orthorhombic Au2 O10 Se3 (space group Cmc21, orthorhombic) | r2SCAN+rVV10 | density: 6.03 g cm⁻³ | E_hull (compound itself excluded from the hull): 8 meV per atom | atomization energy per atom: 3.48 eV/atom